Computed values

| crystal | space group | system | functional | remark | result | lab value |
|---|---|---|---|---|---|---|
| (10-10) Co3FeY2 surface | P63/mmc, #194 | 8.8 Å film | optPBE-vdW | - | theoretical electronic band gap 0.00 eV | - |
| PtSe2Br2 | C2/m | - | HSE06+D3 | - | a 14.59 angstrom; b 3.776 angstrom; lattice parameter c 4.626 angstrom; density ρ 6.773 g cm⁻³; nearest-neighbor distance averaged over all atoms 2.428 angstrom; ∠(a, c) of the conventional cell 99.40 deg | - |
| Ir2Nb3Ti3 | Pmm2, #25 | - | DFT-r2SCAN | - | DOS within ~0.4 eV of E_F 0.836 states/eV per atom | - |
| Ni9Nb2La | C2/m, #12 | - | HSE12s | - | DOS within ~0.4 eV of E_F 0.743 states/eV per atom | - |
| (11-20) LiK5Sb2 surface | R-3m, #166 | 11.9 Å film | HISS | - | ionization potential (IP) 3.05 eV | - |
| Pd9Zr2Ge | P4/mmm, #123 | Sc(Zr), 1 in 4 | r2SCAN+rVV10+SOC | doubtful: the average over energy may be far from the value at the Fermi level itself, and can even change the other way | DOS within ~0.4 eV of E_F 0.224 states/eV per atom | - |
| ScGeO | - | (100) thin film, about 7 Å thick (on the ordered crystal's own axes), with Bi for the outermost Sc | DFT-HSE06 | - | DOS within ~0.2 eV of E_F 0.179 states/eV per atom | - |
| SnTi4Te8 | F-43m, #216 | - | DFT-HSE06 | - | highest spin moment of any atom 0.511 μ_B | - |
| MoCrF6 | R-3, #148 | - | PBEsol+DMFT | - | maximum dynamically screened moment of a d shell in the paramagnetic state 2.938 μ_B; largest instantaneous d-shell magnetic moment 3.010 μ_B | - |
| Ti3Si4C7 | R3m, #160 | Al(Si) (site 4 of 4), 25% Al | DFT-r2SCAN | doubtful | total spin magnetic moment of the cell 0.094 μ_B; highest spin moment of any atom 0.055 μ_B | - |
| Al5LiO8 | P4332, #212 | V(O)[0] (next to 3 Al and 1 Li), 56-atom cell | PBE0-1/3 | - | theoretical widest band gap in the vicinity of the Fermi level 6.292 eV; theoretical gap between the highest occupied and lowest unoccupied levels 6.292 eV | - |
| Al2NiSr | R3m, #160 | - | DFT-HSE06 | - | DOS within ~0.2 eV of E_F 0.506 states/eV per atom; Fermi velocity averaged over the Fermi surface 5.402 10⁵ m/s | - |
| antimony sulfoiodide | C2/m, #12 | Sb(i)[0], 36-atom cell | vdW-DF2 | - | theoretical widest band gap in the vicinity of the Fermi level 0.590 eV; theoretical gap between the highest occupied and lowest unoccupied levels 0.000 eV | undoped SbSI (phase not stated): band gap 1.8 eV (indirect, microrods) |
| ScSbO4 | P21/c, #14 | - | DFT-r2SCAN | - | volume 11.8 A^3/atom | - |
| AlGa2Ni2 | - | (11-20) thin film, about 8 Å thick (on the ordered crystal's own axes), with Si for the outermost Al | DFT-r2SCAN | - | work function φ 4.90 eV | - |
| Al2In3PAs4 | Imm2, #44 | - | SevenNet-0 (machine-learned potential) | - | bulk modulus B 53 GPa | - |
| tetragonal zircon bismuth vanadate | I41/amd, #141 | In(Bi), 1 in 8 | r2SCAN-L | - | theoretical widest band gap in the vicinity of the Fermi level 2.808 eV; theoretical gap between the highest occupied and lowest unoccupied levels 2.808 eV | - |
| Zr2Ru12Si7 | P-6 | - | vdW-DF3-opt2 | - | DOS within ~0.4 eV of E_F 0.805 states/eV per atom | - |
| (11-20) Co4RhIr3 surface | R3m, #160 | 6.6 Å film | DFT-PBEsol | - | work function φ 4.69 eV | - |
| InGeI3 | Cmcm | (110) surface, 4.1 Å film | DFT-PBEsol | doubtful: the cell's symmetry or starting geometry may have kept it from a lower structure | surface energy per unit area 0.27 J m-2 | - |
| Cu3Ni3S8 | R-3m, #166 | Cu(Ni)[0], 28-atom cell | PBEsol+DMFT | - | maximum dynamically screened moment of a d shell in the paramagnetic state 0.142 μ_B; largest instantaneous d-shell magnetic moment 1.137 μ_B | - |
| (100) Ag3Ba2Se2S2 surface | I4/mmm, #139 | 4.8 Å film | DFT-HSE06 | doubtful | work function φ 4.03 eV | - |
| Pt2Ag | P-3m1 | (10-11) surface, 13.6 Å film | r2SCAN+SOC | doubtful: it includes the strain energy of another functional's geometry | surface energy per unit area 1.68 J m-2 | - |
| Mg4K2Cs2SbAs3 | I4mm, #107 | - | DFT-HSE06 | - | density ρ 3.506 g cm⁻³; nearest-neighbor distance averaged over all atoms 3.024 angstrom; a 6.606 angstrom; lattice parameter c 17.10 angstrom; avg. distance from Sb to its 4 NNs 2.887 angstrom; avg. distance from As to its 4 NNs 2.741 angstrom | - |